| formula | symmetry | case | theory | ΔE_f [eV] |
|---|---|---|---|---|
| ScZn2BiO6 | #146 | neutral scandium-on-zinc antisite (site 1 of 2), 40-atom cell, from the pure elements | SevenNet-l3i5 (machine-learned potential) | -5.56 |